Relaxed structures from a DFT study of interstitial C in Bi3SbTe6 (R-3m)

They can include metastable forms and reference structures, such as a clean host or a free molecule. Learned potentials proposed many of the starting structures, and made any amorphous part.

A periodic cell (Bi18CSb6Te36, charge +1, atomic moments summing to 1.8 μB), relaxed in r2SCAN+rVV10 with forces of up to 0.11 eV/Å left:
61
Lattice="-4.3691 -2.5225 -10.4233 8.7383 5.045 -10.4233 0 -15.1351 0" pbc="T T T"
Sb 4.364 -7.562 -18.843
Bi 4.33 0.004 -18.75
Te 2.134 -13.875 -17.061
Te 4.38 -9.989 -17.122
Te 2.251 -6.35 -17.072
Te 4.369 -2.515 -17.004
Te 0.005 -5.028 -14.265
Te 6.585 -8.854 -14.241
Te 2.251 -8.823 -14.211
Te 4.406 -5.114 -14.221
Te 2.16 -1.214 -14.155
Te 6.62 -1.208 -14.183
Te 0.008 -12.707 -14.137
Te 4.347 -12.589 -14.147
Sb 4.437 -7.583 -12.561
Bi -2.186 -11.327 -12.472
Bi 0.043 -7.547 -12.536
Bi 2.219 -3.784 -12.49
Bi 6.579 -3.789 -12.465
Bi 2.174 -11.343 -12.418
Bi 6.578 -11.334 -12.423
Bi -2.131 -3.735 -12.444
Sb 0.001 -0.007 -12.43
Bi 4.372 0.01 -12.425
Te 2.412 -6.419 -10.573
Te -4.339 -17.638 -10.403
Te -2.175 -13.856 -10.421
Te -0.016 -10.056 -10.418
Te 4.395 -10.101 -10.417
Te -2.222 -6.312 -10.421
Te 6.54 -6.287 -10.421
Te 0.043 -2.594 -10.408
Te 4.384 -2.528 -10.411
Te 8.723 -2.509 -10.441
Te 2.21 1.266 -10.383
Te 6.605 1.29 -10.353
Sb 0.072 -5.379 -8.795
Bi -2.182 -16.29 -8.398
Bi -0.002 -12.577 -8.386
Bi -2.237 -8.891 -8.358
Bi 2.232 -8.898 -8.369
Bi 6.541 -8.821 -8.386
Bi 2.159 -1.232 -8.368
Sb 4.378 2.521 -8.394
Bi 4.4 -5.032 -8.275
Bi 6.538 -1.262 -8.349
C -0.356 -4.096 -7.15
Te 0.02 -7.566 -6.758
Te 0.02 -15.071 -6.623
Te -2.251 -11.401 -6.65
Te 2.256 -11.388 -6.643
Te 4.375 -7.567 -6.598
Te 1.643 -3.758 -6.562
Te 4.365 0.066 -6.646
Te -2.214 -3.55 -6.391
Te 0.02 -10.076 -3.823
Te 2.118 -6.277 -3.78
Te 0.01 -2.546 -3.694
Te 2.277 1.306 -3.734
Sb -0.005 -5.05 -2.057
Bi -0.028 -12.564 -2.025

A periodic cell (Bi36CSb12Te72, charge +1, atomic moments summing to 0.5 μB), relaxed in r2SCAN+rVV10:
121
Lattice="-4.3691 -12.6126 10.4233 -13.1074 2.5225 10.4233 -13.1074 -2.5225 -10.4233" pbc="T T T"
Te -15.372 -3.843 -6.67
Te -13.088 -2.475 -3.858
Te -15.354 -6.252 -3.762
Te -17.469 -2.594 -3.717
Te -8.739 -2.576 -3.74
Bi -15.305 -8.832 -2.064
Bi -13.11 -4.987 -2.116
Bi -15.247 -1.272 -2.081
Bi -6.539 -1.275 -2.059
Sb -17.491 -5.071 -1.993
Sb -8.724 -5.057 -2.027
Bi -19.695 -1.278 -2.039
Bi -10.917 -1.292 -1.996
Te -13.104 -7.426 -0.081
Te -15.237 -11.326 -0.007
Te -21.84 -7.578 0.009
Te -17.464 -7.598 0.019
Te -24.023 -3.784 0.005
Te -19.659 -3.784 0.011
Te -10.926 -3.793 0.002
Te -6.558 -3.793 -0.013
Te -13.125 -0.025 0.021
Te -8.735 -0.015 -0.001
Te -4.386 -0.026 -0.017
Te -15.296 -3.842 0.071
Bi -12.76 -9.95 1.596
Bi -19.725 -13.911 2.034
Bi -15.365 -13.867 2.002
Sb -17.568 -10.162 1.985
Bi -19.642 -6.299 2.038
Bi -6.541 -6.297 2.023
Bi -26.217 -2.543 2.042
Sb -21.839 -2.487 2.011
Sb -13.088 -2.526 2.046
Bi -8.722 -2.528 2.042
Sb -4.367 -2.534 2.017
Bi -21.867 -10.11 2.051
Bi -24.028 -6.291 2.053
Bi -15.284 -6.322 2.089
Bi -10.848 -6.254 2.066
Bi -17.462 -2.534 2.061
C -14.007 -10.456 3.395
Te -17.559 -12.613 3.722
Te -19.624 -8.891 3.734
Te -10.799 -8.856 3.683
Te -6.577 -8.864 3.747
Te -21.842 -4.969 3.745
Te -4.371 -5.002 3.744
Te -23.989 -1.275 3.729
Te -19.737 -1.231 3.732
Te -21.865 -12.634 3.829
Te -24.1 -8.869 3.762
Te -17.47 -5.078 3.835
Te -26.217 -5.048 3.821
Te -13.102 -5.002 3.771
Te -8.709 -5.037 3.829
Te -15.234 -1.302 3.762
Te -10.973 -1.307 3.764
Te -6.501 -1.306 3.754
Te -13.477 -12.38 4.033
Te -15.498 -9.146 4.009
Te -24.063 -11.352 6.619
Te -19.471 -11.375 6.6
Te -26.205 -7.624 6.639
Te -21.795 -7.569 6.552
Te -13.087 -7.58 6.602
Te -4.361 -7.569 6.606
Te -23.962 -3.72 6.629
Te -17.461 0 6.587
Te -8.731 -0.013 6.61
Te -10.851 -11.316 6.665
Te -6.573 -11.312 6.682
Te -17.47 -7.637 6.718
Te -8.719 -7.637 6.67
Te -15.202 -3.754 6.662
Te -10.959 -3.758 6.672
Te -6.484 -3.757 6.686
Te -19.699 -3.741 6.662
Te -13.093 -0.065 6.668
Te -15.362 -11.339 6.768
Bi -21.784 -10.133 8.255
Bi -23.987 -6.314 8.285
Sb -26.184 -10.1 8.369
Bi -13.089 -10.083 8.395
Sb -8.739 -10.115 8.382
Bi -4.332 -10.078 8.377
Bi -19.665 -6.301 8.389
Bi -15.259 -6.32 8.381
Bi -10.929 -6.328 8.377
Bi -6.546 -6.324 8.387
Bi -17.461 -2.517 8.365
Sb -13.099 -2.536 8.4
Bi -8.74 -2.527 8.386
Bi -15.309 1.24 8.362
Bi -10.912 1.246 8.373
Sb -17.488 -10.104 8.453
Te -23.802 -8.938 10.216
Te -26.223 -12.588 10.42
Te -19.645 -8.851 10.408
Te -6.564 -8.851 10.429
Te -15.277 -8.842 10.424
Te -10.919 -8.845 10.423
Te -21.843 -5.041 10.405
Te -17.464 -5.048 10.416
Te -13.091 -5.05 10.426
Te -15.286 -1.269 10.421
Te -13.114 2.515 10.42
Te -21.898 -12.588 10.496
Bi -24.008 -11.298 12.42
Bi -17.449 -7.591 12.448
Sb -13.1 -7.565 12.45
Sb -21.741 -7.543 12.441
Bi -15.294 -11.355 12.475
Bi -10.908 -11.353 12.473
Bi -19.626 -11.337 12.489
Bi -15.265 -3.782 12.465
Te -17.465 -10.089 14.245
Te -21.845 -10.014 14.168
Te -13.115 -10.044 14.172
Te -15.241 -6.35 14.172
Te -15.209 -8.799 17.087

A periodic cell (Bi18CSb6Te36, charge +2), relaxed in r2SCAN+rVV10 with forces of up to 0.14 eV/Å left:
61
Lattice="-4.3691 -2.5225 -10.4233 8.7383 5.045 -10.4233 0 -15.1351 0" pbc="T T T"
Sb 4.337 -7.59 -18.665
Bi 4.347 0.005 -18.643
Te 4.367 -10.004 -17.093
Te 2.114 -13.873 -17.011
Te 2.18 -6.386 -17.014
Te 4.299 -2.565 -16.938
Te 6.295 -1.41 -14.334
Te 4.334 -12.605 -14.199
Te -0.005 -5.046 -14.234
Te -0.026 -12.716 -14.098
Te 2.271 -8.796 -14.107
Te 6.449 -8.794 -14.097
Te 4.346 -5.169 -14.12
Te 2.065 -1.215 -14.122
Bi -2.162 -11.376 -12.471
Bi 6.541 -11.314 -12.471
Bi 0.026 -7.591 -12.511
Bi 6.503 -3.822 -12.482
Bi -2.194 -3.745 -12.512
Bi 4.311 -0.023 -12.484
Bi 2.177 -11.361 -12.408
Bi 2.174 -3.786 -12.43
Sb 4.355 -7.57 -12.319
Sb -0.011 -0.007 -12.322
Te -2.553 -6.52 -10.508
Te 8.706 -2.174 -10.471
Te 6.842 1.06 -10.474
Te -2.218 -13.864 -10.379
Te 4.359 -10.12 -10.378
Te -0.036 -10.049 -10.404
Te 2.124 -6.305 -10.386
Te 6.56 -6.286 -10.376
Te -4.357 -2.576 -10.401
Te -0.028 -2.57 -10.389
Te 4.341 -2.536 -10.413
Te 2.206 1.259 -10.374
Bi -2.181 -16.386 -8.412
Bi -0.025 -12.614 -8.437
Bi 2.193 -8.834 -8.41
Bi 6.539 -8.848 -8.434
Bi 4.338 -5.111 -8.401
Bi 2.109 -1.255 -8.401
Sb 4.333 -12.625 -8.243
Bi -2.19 -8.852 -8.221
Sb -0.002 -5.042 -8.182
Bi 6.457 -1.315 -8.24
Te -0.023 -15.071 -6.662
Te 2.253 -11.399 -6.668
Te 4.409 -7.617 -6.663
Te -2.22 -11.416 -6.588
Te 0.036 -7.535 -6.577
Te -2.143 -3.766 -6.575
Te 2.106 -3.832 -6.604
Te 4.297 0.04 -6.592
Te 2.471 -6.502 -3.955
Te -0.031 -2.17 -3.955
Te -0.012 -10.123 -3.777
Te 2.252 -13.812 -3.685
Sb 0.015 -5.036 -2.934
Bi -0.016 -12.613 -1.982
C -0.048 -5.076 -0.682

A periodic cell (Bi18CSb6Te36, charge +3, atomic moments summing to 0.6 μB), relaxed in r2SCAN+rVV10 with forces of up to 0.13 eV/Å left:
61
Lattice="-4.3691 -2.5225 -10.4233 8.7383 5.045 -10.4233 0 -15.1351 0" pbc="T T T"
Te 4.361 2.484 -20.81
Sb 4.343 -7.595 -18.669
Bi 4.346 0.023 -18.635
Te 4.358 -9.992 -17.088
Te 2.11 -13.858 -17.007
Te 2.183 -6.377 -17.017
Te 4.323 -2.551 -16.903
Te 6.224 -1.448 -14.517
Te 4.332 -12.601 -14.21
Te 0.009 -5.04 -14.204
Te -0.036 -12.699 -14.112
Te 2.238 -8.797 -14.108
Te 6.46 -8.811 -14.109
Te 4.335 -5.186 -14.14
Te 2.044 -1.218 -14.141
Bi -2.179 -11.377 -12.455
Bi 6.534 -11.33 -12.456
Bi 0.045 -7.562 -12.454
Bi 6.489 -3.83 -12.547
Bi -2.157 -3.743 -12.456
Bi 4.295 -0.03 -12.548
Bi 2.17 -11.362 -12.413
Bi 2.181 -3.784 -12.431
Sb -0.024 -15.129 -12.334
Sb 4.362 -7.588 -12.332
Te -2.49 -6.482 -10.451
Te 6.885 1.065 -10.491
Te -2.217 -13.854 -10.388
Te -0.034 -10.075 -10.389
Te 4.372 -10.125 -10.389
Te 2.139 -6.308 -10.389
Te 6.557 -6.265 -10.398
Te -0.022 -2.558 -10.392
Te 4.365 -2.524 -10.4
Te 2.222 1.247 -10.398
Bi -2.177 -16.382 -8.396
Bi -0.021 -12.629 -8.42
Bi 2.201 -8.83 -8.396
Bi 6.527 -8.837 -8.418
Bi 4.349 -5.096 -8.402
Bi 2.128 -1.251 -8.401
Bi 6.444 -1.322 -8.257
Sb 4.331 -12.616 -8.245
Bi -2.174 -8.861 -8.212
Sb -0.005 -5.045 -8.21
Te 2.258 -11.409 -6.664
Te -0.019 -15.103 -6.637
Te -2.209 -11.428 -6.583
Te 4.386 -7.595 -6.639
Te 0.044 -7.536 -6.588
Te -2.14 -3.76 -6.587
Te 2.105 -3.83 -6.642
Te 4.304 0.039 -6.593
Te 2.32 -6.368 -3.889
Te 0.014 -2.373 -3.887
Te -0.011 -10.125 -3.788
Te 2.233 -13.84 -3.69
Sb -0.066 -5.083 -2.884
Bi -0.018 -12.619 -1.989
C 0.031 -5.027 -0.653
Te -0.005 -7.181 -0.067

A periodic cell (Bi18CSb6Te36), relaxed in r2SCAN+rVV10:
61
Lattice="-4.3691 -2.5225 -10.4233 8.7383 5.045 -10.4233 0 -15.1351 0" pbc="T T T"
Sb 4.337 -7.547 -18.808
Bi 4.404 0.001 -18.833
Te 2.051 -13.893 -17.165
Te 4.391 -10.005 -17.129
Te 2.235 -6.349 -17.02
Te 4.385 -2.488 -17.027
Te 4.431 2.055 -15.325
Te 0.083 -12.681 -14.178
Te 2.305 -8.865 -14.203
Te 6.456 -8.853 -14.191
Te 4.379 -5.082 -14.197
Te 0 -5.024 -14.203
Te 2.151 -1.147 -14.109
Te 6.546 -1.112 -14.137
C 4.371 2.471 -13.262
Sb -0.025 -15.122 -12.481
Bi 2.433 -11.457 -12.474
Bi 6.298 -11.456 -12.45
Bi -2.141 -11.324 -12.479
Bi 0.053 -7.588 -12.503
Sb 4.413 -7.543 -12.524
Bi -2.226 -3.786 -12.461
Bi 2.208 -3.739 -12.46
Bi 6.597 -3.706 -12.49
Bi 4.354 0.246 -12.318
Te -2.226 -13.825 -10.456
Te 6.543 -6.255 -10.455
Te 0.007 -2.534 -10.455
Te 0.017 -10.095 -10.41
Te 4.368 -10.076 -10.365
Te 8.701 -10.074 -10.435
Te -2.154 -6.305 -10.435
Te 2.222 -6.327 -10.432
Te 4.368 -2.524 -10.352
Te 2.113 -13.886 -10.326
Te 6.594 1.258 -10.323
Bi -2.184 -16.361 -8.473
Sb 0.129 -5.111 -8.521
Bi -2.192 -8.836 -8.403
Bi 6.533 -8.771 -8.406
Sb 4.259 2.444 -8.438
Bi -0.086 -12.604 -8.317
Bi 2.167 -8.846 -8.329
Bi 4.385 -5.042 -8.348
Bi 2.158 -1.3 -8.346
Bi 6.554 -1.277 -8.32
Te -1.956 -3.79 -6.786
Te 2.218 -11.405 -6.653
Te -0.006 -7.495 -6.674
Te -0.039 -15.136 -6.59
Te -2.284 -11.357 -6.629
Te 4.365 -7.586 -6.576
Te 2.127 -3.856 -6.648
Te 4.352 0.049 -6.64
Te 2.224 -13.833 -3.757
Te 0.014 -10.058 -3.829
Te 2.135 -6.25 -3.784
Te -0.092 -2.562 -3.747
Bi -0.02 -12.579 -2.051
Sb 0.007 -5.043 -2.063
Te 0.01 -7.539 -0.049

A periodic cell (Bi18CSb6Te36, atomic moments summing to 1.2 μB), relaxed in r2SCAN+rVV10 with forces of up to 0.12 eV/Å left:
61
Lattice="-4.3691 -2.5225 -10.4233 8.7383 5.045 -10.4233 0 -15.1351 0" pbc="T T T"
Sb 4.36 -7.492 -18.914
Bi 4.388 -0.031 -18.828
Te 4.408 -9.926 -17.169
Te 2.065 -13.94 -17.149
Te 2.243 -6.363 -17.077
Te 4.364 -2.52 -17.016
Te 4.399 2.519 -15.269
Te 0.081 -12.681 -14.151
Te 2.308 -8.885 -14.182
Te 6.471 -8.882 -14.169
Te 4.38 -5.097 -14.205
Te 0.014 -5.048 -14.235
Te 2.16 -1.151 -14.158
Te 6.559 -1.132 -14.177
C 4.36 -12.608 -13.189
Sb 0.003 -15.129 -12.476
Bi -2.15 -11.344 -12.471
Bi 0.067 -7.588 -12.5
Sb 4.397 -7.557 -12.512
Bi -2.198 -3.803 -12.481
Bi 2.21 -3.755 -12.478
Bi 6.57 -3.72 -12.495
Bi 2.382 -11.474 -12.378
Bi 6.337 -11.473 -12.375
Bi 4.351 0.234 -12.376
Te 2.226 -6.32 -10.471
Te 0.005 -2.554 -10.452
Te -2.203 -13.859 -10.448
Te 2.108 -13.913 -10.366
Te 0.003 -10.098 -10.39
Te -2.164 -6.324 -10.446
Te 6.557 -6.28 -10.446
Te 4.365 -2.512 -10.397
Te 8.726 5.035 -10.413
Te 4.366 -10.051 -10.342
Te 6.581 1.24 -10.342
Sb 0.06 -5.095 -8.502
Bi -2.171 -1.261 -8.456
Sb 4.296 -12.651 -8.402
Bi -2.191 -8.828 -8.381
Bi 6.541 -8.796 -8.398
Bi 4.369 -5.051 -8.386
Bi -0.056 -12.618 -8.331
Bi 2.153 -8.829 -8.321
Bi 2.153 -1.304 -8.334
Bi 6.538 -1.286 -8.322
Te -2.01 -3.849 -6.758
Te -2.274 -11.369 -6.657
Te -0.017 -7.49 -6.651
Te 2.123 -3.853 -6.664
Te 2.219 -11.387 -6.642
Te 4.372 -7.567 -6.594
Te -0.029 -0.019 -6.591
Te 4.355 0.053 -6.641
Te 0.01 -10.081 -3.805
Te 2.14 -6.274 -3.778
Te 2.224 1.283 -3.763
Te -0.09 -2.577 -3.741
Bi -0.019 -12.619 -2.056
Sb 0.014 -5.029 -2.088
Te 0.005 -7.532 -0.035

A periodic cell (Bi36CSb12Te72), relaxed in r2SCAN+rVV10:
121
Lattice="-4.3691 -12.6126 10.4233 -13.1074 2.5225 10.4233 -13.1074 -2.5225 -10.4233" pbc="T T T"
Te -15.345 -3.801 -6.703
Te -15.344 -6.226 -3.765
Te -17.445 -2.613 -3.773
Te -13.073 -2.558 -3.794
Te -8.747 -2.612 -3.745
Bi -15.299 -8.777 -2.154
Sb -17.496 -5.057 -2.052
Bi -19.682 -1.269 -2.126
Bi -6.563 -1.267 -2.061
Sb -8.728 -5.062 -1.975
Bi -13.099 -5.021 -1.978
Bi -15.269 -1.278 -2.04
Bi -10.926 -1.264 -2.039
Te -15.293 -11.371 0.044
Te -13.119 -7.603 0.023
Te -8.737 -7.586 0.032
Te -21.875 -7.499 0.013
Te -19.654 -3.84 -0.025
Te -15.289 -3.817 0.006
Te -10.921 -3.784 0.012
Te -6.551 -3.77 0.016
Te -17.476 -0.071 0.014
Te -13.112 -0.018 0.005
Te -17.506 -7.57 0.062
Sb -21.797 -2.434 1.633
Bi -15.288 -13.746 1.881
Bi -19.674 -13.837 2.005
Sb -17.498 -10.053 2.032
Bi -10.908 -6.291 2.048
Bi -6.569 -6.292 2.05
Bi -26.295 -2.527 1.98
Sb -13.106 -2.513 2.025
Sb -4.372 -2.52 2.001
Bi -13.075 -10.083 2.086
Bi -21.911 -10.03 2.053
Bi -19.653 -6.31 2.131
Bi -15.293 -6.297 2.072
Bi -17.476 -2.554 2.072
Bi -8.724 -2.511 2.057
Bi -23.954 -5.776 2.23
C -22.845 -3.77 2.984
Te -17.459 -12.591 3.705
Te -6.617 -8.862 3.746
Te -24.136 -8.828 3.704
Te -4.371 -4.983 3.732
Te -19.8 -1.385 3.66
Te -10.997 -1.287 3.747
Te -13.138 -12.657 3.787
Te -21.841 -12.601 3.793
Te -19.634 -8.876 3.784
Te -15.363 -8.875 3.769
Te -10.858 -8.858 3.772
Te -26.351 -4.976 3.837
Te -13.115 -4.984 3.764
Te -8.748 -5.039 3.819
Te -23.827 -1.951 3.791
Te -15.255 -1.316 3.762
Te -6.498 -1.288 3.751
Te -17.473 -5.073 3.855
Te -21.794 -5.204 4.261
Te -8.726 0.011 6.512
Te -24.049 -11.318 6.631
Te -6.625 -11.294 6.635
Te -26.197 -7.457 6.573
Te -13.1 -7.543 6.623
Te -4.403 -7.525 6.615
Te -15.265 -3.764 6.65
Te -10.983 -3.76 6.616
Te -17.508 -0.013 6.572
Te -13.145 -0.043 6.569
Te -19.597 -11.348 6.68
Te -15.339 -11.316 6.665
Te -10.869 -11.314 6.66
Te -21.835 -7.671 6.696
Te -17.447 -7.622 6.702
Te -8.729 -7.608 6.682
Te -19.696 -3.758 6.711
Te -6.481 -3.761 6.655
Te -23.952 -3.809 6.781
Bi -10.945 1.303 8.22
Sb -26.204 -10.088 8.316
Bi -4.41 -10.06 8.334
Sb -13.119 -2.512 8.319
Bi -8.771 -2.506 8.309
Bi -15.329 1.254 8.318
Bi -21.831 -10.155 8.434
Sb -17.456 -10.078 8.411
Bi -13.122 -10.065 8.371
Sb -8.758 -10.081 8.394
Bi -24.055 -6.362 8.429
Bi -19.668 -6.35 8.399
Bi -15.236 -6.272 8.439
Bi -10.927 -6.293 8.396
Bi -6.602 -6.277 8.439
Bi -17.481 -2.509 8.37
Te -26.227 -12.393 10.153
Te -10.978 -1.151 10.18
Te -13.108 -12.607 10.422
Te -8.745 -12.617 10.396
Te -19.663 -8.851 10.442
Te -15.317 -8.84 10.396
Te -10.924 -8.813 10.417
Te -6.564 -8.821 10.409
Te -17.488 -5.043 10.426
Te -13.052 -4.968 10.423
Te -15.299 -1.244 10.387
Te -24.029 -8.858 10.453
Sb -21.844 -7.574 12.444
Bi -15.293 -3.785 12.413
Bi -24.046 -11.359 12.462
Bi -19.656 -11.36 12.469
Bi -15.29 -11.323 12.466
Bi -10.899 -11.325 12.469
Bi -17.466 -7.573 12.473
Sb -13.065 -7.502 12.463
Te -21.876 -10.067 14.172
Te -17.489 -10.091 14.236
Te -13.118 -10.013 14.16
Te -15.243 -6.308 14.164
Te -15.233 -8.685 16.997
Te -17.486 -10.087 20.788

A periodic cell (Bi36CSb12Te72, charge +2), relaxed in r2SCAN+rVV10:
121
Lattice="-4.3691 -12.6126 10.4233 -13.1074 2.5225 10.4233 -13.1074 -2.5225 -10.4233" pbc="T T T"
Te -15.35 -3.824 -6.691
Te -13.132 -2.519 -3.775
Te -15.376 -6.278 -3.705
Te -10.857 -6.274 -3.678
Te -17.484 -2.601 -3.722
Te -8.712 -2.573 -3.707
Bi -15.29 -8.833 -2.045
Sb -17.52 -5.034 -2.013
Bi -13.207 -4.969 -1.977
Bi -19.68 -1.278 -2.026
Bi -10.931 -1.264 -2.015
Bi -15.293 -1.25 -2.016
Bi -6.521 -1.227 -2.046
Sb -8.579 -4.947 -1.916
Te -17.474 -15.118 -0.002
Te -19.652 -11.347 0.014
Te -13.123 -7.579 0.027
Te -8.723 -7.565 0.022
Te -19.668 -3.793 0.013
Te -15.299 -3.797 0.002
Te -10.923 -3.786 0.009
Te -6.555 -3.792 -0.031
Te -21.854 0.005 0.015
Te -17.488 -0.005 0.024
Te -13.113 -0.001 0.007
Te -8.736 -0.002 0
Te -4.358 0.003 0.009
Te -15.306 -11.386 0.075
Te -17.514 -7.567 0.073
Bi -24.049 -6.361 1.949
Bi -26.248 -2.518 1.942
Sb -21.85 -2.525 1.936
Bi -19.677 -13.844 2.036
Bi -15.293 -13.808 2.038
Bi -21.854 -10.11 2.044
Bi -19.609 -6.344 2.029
Sb -13.091 -2.515 2.024
Bi -8.749 -2.526 2.05
Sb -17.486 -10.09 2.055
Bi -13.101 -10.078 2.088
Bi -15.281 -6.303 2.084
Bi -10.907 -6.294 2.055
Bi -6.578 -6.309 2.071
Bi -17.499 -2.527 2.092
Sb -4.34 -2.494 2.074
Te -24.1 -8.86 3.727
Te -4.352 -4.985 3.739
Te -19.741 -1.308 3.75
Te -15.234 -1.298 3.746
Te -10.977 -1.289 3.739
Te -6.499 -1.293 3.745
Te -21.85 -12.612 3.809
Te -17.481 -12.556 3.758
Te -13.123 -12.618 3.825
Te -19.618 -8.856 3.755
Te -15.355 -8.862 3.773
Te -10.855 -8.851 3.76
Te -6.607 -8.861 3.754
Te -17.491 -5.053 3.817
Te -13.095 -4.969 3.752
Te -8.744 -5.038 3.813
Te -22.055 -4.881 3.79
Te -23.992 -1.524 3.794
Te -25.991 -4.918 3.857
C -24.014 -3.78 4.524
Te -13.106 -7.575 6.619
Te -4.36 -7.568 6.625
Te -17.465 0.01 6.611
Te -8.736 -0.001 6.62
Te -24.086 -11.316 6.707
Te -19.609 -11.319 6.705
Te -15.353 -11.321 6.703
Te -10.854 -11.299 6.687
Te -6.606 -11.309 6.689
Te -26.218 -7.652 6.718
Te -21.847 -7.587 6.657
Te -17.488 -7.646 6.694
Te -8.731 -7.639 6.689
Te -15.216 -3.759 6.668
Te -10.976 -3.756 6.678
Te -6.497 -3.761 6.68
Te -19.701 -3.739 6.707
Te -13.104 -0.065 6.68
Bi -17.437 -2.504 8.35
Sb -26.219 -10.138 8.416
Bi -21.832 -10.11 8.423
Sb -17.468 -10.095 8.431
Bi -13.109 -10.083 8.39
Sb -8.731 -10.089 8.423
Bi -4.379 -10.081 8.377
Bi -19.689 -6.328 8.384
Bi -15.28 -6.331 8.363
Bi -10.935 -6.322 8.375
Bi -6.55 -6.325 8.37
Sb -13.106 -2.529 8.383
Bi -8.743 -2.519 8.363
Bi -10.917 1.248 8.369
Bi -15.3 1.259 8.377
Bi -24.022 -6.426 8.461
Te -24.033 -8.821 10.436
Te -19.653 -8.817 10.442
Te -15.297 -8.825 10.423
Te -10.922 -8.828 10.43
Te -13.12 -5.056 10.405
Te -8.726 -5.055 10.418
Te -15.3 -1.262 10.411
Te -10.918 -1.259 10.41
Te -17.425 -5.014 10.479
Sb -13.11 -7.575 12.438
Bi -15.323 -3.803 12.424
Bi -24.045 -11.366 12.521
Bi -19.656 -11.346 12.481
Bi -15.3 -11.336 12.463
Bi -10.91 -11.341 12.464
Sb -21.835 -7.552 12.456
Bi -17.473 -7.592 12.485
Te -17.474 -10.095 14.235
Te -21.848 -10.02 14.176
Te -13.109 -10.02 14.159
Te -15.229 -6.32 14.157
Te -15.227 -8.789 17.109

A periodic cell (Bi36CSb12Te72, charge +4), relaxed in r2SCAN+rVV10:
121
Lattice="-4.3691 -12.6126 10.4233 -13.1074 2.5225 10.4233 -13.1074 -2.5225 -10.4233" pbc="T T T"
Te -15.351 -3.844 -6.586
Te -13.12 -2.524 -3.763
Te -15.359 -6.27 -3.687
Te -17.5 -2.599 -3.683
Te -8.777 -2.643 -3.736
Bi -6.632 -1.32 -2.131
Bi -15.286 -8.822 -1.987
Sb -8.746 -5.078 -1.978
Bi -13.116 -5.042 -2.023
Bi -19.681 -1.269 -1.991
Bi -15.303 -1.263 -2.024
Bi -10.957 -1.278 -1.994
Sb -17.459 -5.033 -1.936
Te -15.311 -11.348 0.035
Te -21.861 -7.599 0.038
Te -17.498 -7.586 0.02
Te -13.108 -7.574 0.038
Te -8.739 -7.559 0.017
Te -19.66 -3.782 0.045
Te -15.295 -3.781 0.022
Te -10.921 -3.769 0.007
Te -6.532 -3.7 -0.034
Te -17.491 0.009 0.041
Te -13.104 -0.002 0.01
Te -17.476 -15.093 0.108
Te -24.041 -3.779 0.059
Te -21.844 0.016 0.065
Bi -15.354 -13.94 2.027
Bi -10.916 -6.267 2.031
Bi -6.598 -6.291 1.97
Bi -15.29 -6.237 2.042
Sb -13.106 -2.502 2.033
Bi -8.765 -2.512 1.997
Sb -17.471 -10.072 2.13
Bi -13.052 -10.081 2.056
Bi -24.027 -6.272 2.072
Bi -19.652 -6.263 2.068
Bi -26.211 -2.555 2.087
Sb -21.829 -2.514 2.052
Bi -17.462 -2.517 2.076
Sb -4.383 -2.522 2.144
Bi -19.675 -13.884 2.235
Bi -21.859 -10.05 2.207
Te -15.398 -8.868 3.716
Te -10.854 -8.822 3.726
Te -13.112 -4.963 3.749
Te -4.364 -4.943 3.7
Te -10.984 -1.288 3.731
Te -17.467 -12.549 3.811
Te -24.113 -8.832 3.824
Te -19.604 -8.832 3.812
Te -26.226 -5.059 3.818
Te -21.845 -4.966 3.768
Te -17.473 -5.036 3.819
Te -8.726 -5.026 3.772
Te -23.976 -1.302 3.766
Te -19.703 -1.294 3.771
Te -15.209 -1.282 3.758
Te -6.534 -1.322 3.804
Te -21.882 -12.607 3.923
Te -13.054 -12.574 3.921
Te -11.228 -11.521 6.209
Te -21.862 -7.575 6.646
Te -13.13 -7.555 6.61
Te -8.714 -7.518 6.567
Te -17.47 -0.01 6.608
Te -24.121 -11.322 6.742
Te -19.621 -11.312 6.721
Te -15.437 -11.317 6.698
Te -26.22 -7.644 6.737
Te -17.492 -7.639 6.706
Te -4.347 -7.547 6.671
Te -23.969 -3.754 6.715
Te -19.726 -3.752 6.699
Te -15.221 -3.731 6.708
Te -10.986 -3.743 6.74
Te -13.092 -0.06 6.741
Te -8.765 -0.006 6.694
Te -6.492 -3.75 6.756
Sb -8.871 -10.169 7.522
Bi -13.202 -10.111 8.276
Bi -15.313 1.198 8.341
Bi -21.869 -10.091 8.395
Bi -4.293 -10.036 8.446
Bi -24.037 -6.321 8.398
Bi -19.68 -6.314 8.38
Bi -15.298 -6.303 8.378
Bi -10.955 -6.273 8.387
Bi -6.505 -6.248 8.448
Bi -17.489 -2.537 8.384
Sb -26.202 -10.076 8.497
Sb -17.514 -10.069 8.454
Sb -13.128 -2.534 8.478
Bi -8.736 -2.511 8.468
Bi -10.898 1.259 8.469
C -8.723 -10.077 9.724
Te -8.737 -12.229 10.322
Te -10.603 -9.032 10.312
Te -6.888 -9.012 10.346
Te -13.081 -12.596 10.424
Te -19.674 -8.818 10.443
Te -15.222 -8.847 10.38
Te -13.084 -5.061 10.418
Te -17.466 -5.023 10.409
Te -15.297 -1.205 10.428
Te -24.025 -8.817 10.473
Bi -15.304 -11.364 12.419
Sb -21.831 -7.554 12.417
Bi -17.491 -7.602 12.389
Bi -15.259 -3.754 12.409
Bi -19.636 -11.353 12.463
Bi -24 -11.343 12.516
Bi -10.961 -11.366 12.614
Sb -13.111 -7.555 12.558
Te -19.666 -6.303 14.101
Te -15.205 -6.338 14.113
Te -17.45 -10.068 14.191
Te -21.796 -9.999 14.157
Te -13.152 -10.021 14.219
Te -19.589 -8.817 16.998
Te -15.226 -8.774 17.193
